Simulation summary

| formula | space group | theory | energy of formation [eV/atom] |
|---|---|---|---|
| Ta5WCr4 | P4/mmm | GAM | 0.0 |